Computed values

rhombohedral BaCN2, Pb_Ba defect, 1 out of 12 by LDA (remark: doubtful: it includes the strain energy of another functional's geometry) => substitution energy 4.19 eV
tetragonal Mn2 Te4 Zn1 [I4_1/amd], Al_Zn defect, 1 out of 4 by PBEsol => substitution energy 0.11 eV
YSc2N [R-3m], neutral Sc vacancy, 36-atom cell, from the pure elements by LDA (remark: doubtful: it includes the strain energy of another functional's geometry) => formation energy 3.26 eV
trigonal Cd2 Hg1 Se2 Te1 [P3m1], Sb_Te defect, 1 out of 4 by r2SCAN => lattice constant a 4.414 Å, lattice constant c 10.96 Å, mean distance from the doped site to its 4 nearest neighbours 2.735 Å, change in volume per atom -0.645 %
WSTe [Pm], sheet, 1 layer by WC => electron effective mass 0.37 electron masses
cubic Ca2 O7 Ta2 [Fd-3m], Bi_Ca defect, 1 out of 8 by r2SCANh (remark: doubtful) => net spin moment of the cell 0.500 μB, largest spin moment on one atom 0.048 μB
rhombohedral Br2 Cs1 I1(11-20) surface [R-3m], film 6.4 angstroms in thickness by WC (remark: doubtful: it includes the strain energy of another functional's geometry) => surface energy 0.04 J/m²
Ni2B [I4/mcm], Cd substituting for Ni, 1 in 16 by r2SCAN => lattice constant a 4.996 Å, lattice constant c 4.282 Å, mean distance from the doped site to its 15 nearest neighbours 2.552 Å, change in volume per atom 4.450 %
monoclinic Ge3 Ta1 Ti4 [C2/c], Al_Ge defect (next to 2 Ge and 8 Ti), 1 out of 12 by PET-OMAD-S (machine-learned potential) => substitution energy 0.98 eV
monoclinic Al4 Ga4 N7 P1 [Cm], neutral v_Al defect (site 2 of 4), supercell of 32 atoms by PBEsol+D3(BJ) (remark: doubtful: a label or description may not fit the structure that was computed) => net spin moment of the cell 0.372 μB, largest spin moment on one atom 0.174 μB
monoclinic Hg3 S4 Zn1(010) surface [Cm], film 10.1 angstroms in thickness by HISS+SOC (remark: doubtful: it includes the strain energy of another functional's geometry) => surface energy 0.28 J/m²
YScTe [P4/nmm], (100) surface, 6.3 Å film by HSE06 => density of states within about 0.2 eV of the Fermi level 0.842 states/eV per atom
tetragonal H4 Pd1 Rb2 [P4_2/mnm], Sb_Pd defect, 1 out of 8 by r2SCAN+D3(BJ)-ATM => net spin moment of the cell 1 μB, largest spin moment on one atom 0.081 μB
laitakarite (Bi4Se3) [R-3m], In_Bi defect (6-fold site), 1 out of 16 by r2SCAN+SOC (remark: doubtful: it includes the strain energy of another functional's geometry) => substitution energy -0.58 eV
hexagonal Ga1 Mg1 Sc1 [P6_3/mmc] by HSE12s => calculated band gap 0.00 eV
triclinic In2 P1 Sb1 [P-1] by OFR2 => density of states within about 0.4 eV of the Fermi level 0.316 states/eV per atom
monoclinic Ag7 Cu2(100) surface [C2/m], film 17.3 angstroms in thickness by PBEsol => density of states within about 0.2 eV of the Fermi level 0.292 states/eV per atom
tetragonal P2 Rh5 Sc2 [P4/mmm], neutral B_i defect, supercell of 36 atoms by PBEsol => density of states within about 0.4 eV of the Fermi level 0.479 states/eV per atom
orthorhombic Al2 Ga1 Ru3 [Cmmm] by SevenNet-0 (machine-learned potential) => formation energy -0.58 eV per atom
triclinic Ag2 Au10 La1 [P-1], neutral La_i defect, supercell of 26 atoms by PBEsol => density of states within about 0.4 eV of the Fermi level 0.359 states/eV per atom
orthorhombic Ga1 Ti2(001) surface [Cmcm], film 9.1 angstroms in thickness by mBEEF (remark: doubtful: it includes the strain energy of another functional's geometry) => surface energy 1.89 J/m²
Ba2SnAl [Cm] by MVS => density of states within about 0.4 eV of the Fermi level 0.630 states/eV per atom
tetragonal MgF2(101) surface, film 12.8 angstroms in thickness by r2SCAN+D4 => surface energy 0.98 J/m²
B4 ZnO, Co_Zn defect, 1 out of 24 by r2SCAN => lattice constant a 3.235 Å, lattice constant c 5.211 Å, mean distance from the doped site to its 4 nearest neighbours 1.977 Å, change in volume per atom 0.007 %